- GaInSe2, two-dimensional structure, uniaxial ΔL/L0 = -1.6% along the in-plane direction orthogonal to a shortest lattice vector: PET-OMat-S (machine-learned potential) strain-induced change in total energy 1.361 meV atom⁻¹, σ2D (uniaxial, tensile positive) -0.819 N/m
- rhombohedral AlY3O6 (R3, no. 146), under uniaxial strain of -1.2% in the [11-20] direction: PET-MAD-S 1.6 (machine-learned potential) strain-induced change in total energy 1.169 meV atom⁻¹, uniaxial stress (tension positive) -2.414 GPa
- InGaPAs (Pmm2), -0.75% biaxial strain in the (001) plane: DFT (PBE) strain-induced change in total energy 0.895 meV atom⁻¹, mean biaxial stress (tension positive) -0.720 GPa
- cubic Ag3LiCl4 (P-43m, no. 215), -3% (001) biaxial strain: GFN1-xTB (tight binding) strain-induced change in total energy 2.273 meV atom⁻¹, mean biaxial stress (tension positive) -0.483 GPa
- tetragonal Zr2GeSiO8 (I-4, no. 82), +2.4% [110] uniaxial strain, lateral dimensions fixed: MACE-MPA-0+D3(BJ) (machine-learned potential) strain-induced change in total energy 6.872 meV atom⁻¹, uniaxial stress (tension positive) 8.649 GPa
- Au2WS4 (P-42m), +1.5% uniaxial strain along [110]: PBE+D3(BJ) strain-induced change in total energy 0.732 meV atom⁻¹, uniaxial stress (tension positive) 0.677 GPa
- Sr2BiTaO6 (Amm2), +4.5% shear strain between [001] and [100]: DFT-LDA strain-induced change in total energy 1.002 meV atom⁻¹, shear stress component 0.425 GPa
- tetragonal Ni3Co3Fe2 (P-4m2, no. 115), -3% (001) biaxial strain, out-of-plane dimension fixed: PET-OMat-S (machine-learned potential) strain-induced change in total energy 18.52 meV atom⁻¹, mean biaxial stress (tension positive) -7.073 GPa
- hexagonal tungsten disulfide (P63/mmc, no. 194), -1.5% (0001) biaxial strain: GFN1-xTB (tight binding) strain-induced change in total energy 5.932 meV atom⁻¹, mean biaxial stress (tension positive) -3.808 GPa
- orthorhombic WTiO5 (Amm2, no. 38), -1.2% (010) biaxial strain: PET-OMAD-S (machine-learned potential) strain-induced change in total energy 5.630 meV atom⁻¹, mean biaxial stress (tension positive) -5.857 GPa
- rhombohedral SnPbSTe (R3m, no. 160), -0.5% (0001) biaxial strain: DFT-LDA strain-induced change in total energy 0.382 meV atom⁻¹, mean biaxial stress (tension positive) -0.445 GPa
- rhombohedral TiSiC2 (R3m, no. 160), +1% (0001) biaxial strain: PET-MAD-S 1.6+D3(BJ) (machine-learned potential) strain-induced change in total energy 2.896 meV atom⁻¹, mean biaxial stress (tension positive) 3.998 GPa
- 4H-germanium, +3% (0001) biaxial strain: r2SCAN meta-GGA strain-induced change in total energy 20.87 meV atom⁻¹, mean biaxial stress (tension positive) 4.425 GPa
- wurtzite GaN (P63mc), +3.6% biaxial strain in the (0001) plane: Stillinger-Weber (force field) strain-induced change in total energy 36.63 meV atom⁻¹, mean biaxial stress (tension positive) 13.70 GPa
- Ge4STe3 (Pm), +4.5% biaxial strain in the (010) plane: DFT-LDA (remark: doubtful) strain-induced change in total energy 22.29 meV atom⁻¹
- tetragonal TaNaSO2 (P4/mmm, no. 123), +2% (110) biaxial strain: r2SCAN meta-GGA strain-induced change in total energy 9.323 meV atom⁻¹, mean biaxial stress (tension positive) 4.927 GPa
- ferroelectric LiNbO3 (R3c), -1.2% uniaxial strain along [0001]: PET-MAD-S 1.6+D3(BJ) (machine-learned potential) strain-induced change in total energy 0.912 meV atom⁻¹, uniaxial stress (tension positive) -2.361 GPa
- monoclinic In2Cu2SSe3 (C2, no. 5), +4.5% (100) biaxial strain: DFT-LDA strain-induced change in total energy 17.85 meV atom⁻¹, mean biaxial stress (tension positive) 2.786 GPa
- hexagonal MoSSe (P-6m2, no. 187), +3.6% (0001) biaxial strain: GFN1-xTB (tight binding) (remark: doubtful: it relaxed to a cell whose proportions differ from the given one's by over 8%) strain-induced change in total energy 24.63 meV atom⁻¹, mean biaxial stress (tension positive) 5.465 GPa
- ScAlO3 perovskite (Pnma), +2.4% biaxial strain in the (001) plane, other dimensions held: PET-MAD-S 1.6 (machine-learned potential) strain-induced change in total energy 16.34 meV atom⁻¹, mean biaxial stress (tension positive) 11.12 GPa
- rhombohedral NbTi2Hf2N5 (R3m, no. 160), -0.5% (0001) biaxial strain: PET-OMat-S (machine-learned potential) strain-induced change in total energy 0.674 meV atom⁻¹, mean biaxial stress (tension positive) -2.047 GPa
- rhombohedral gallium phosphide (R-3m, no. 166), +1.5% (0001) biaxial strain, out-of-plane dimension fixed: r2SCAN meta-GGA strain-induced change in total energy 5.629 meV atom⁻¹, mean biaxial stress (tension positive) 2.858 GPa
- monoclinic Cd4SSeTe2 (Pm, no. 6), +1.2% (001) biaxial strain: Stillinger-Weber (force field) strain-induced change in total energy 2.450 meV atom⁻¹, mean biaxial stress (tension positive) 1.082 GPa
- willemite-II silicon nitride, +1% (001) biaxial strain: vdW-DF-C09 strain-induced change in total energy 1.949 meV atom⁻¹, mean biaxial stress (tension positive) 3.434 GPa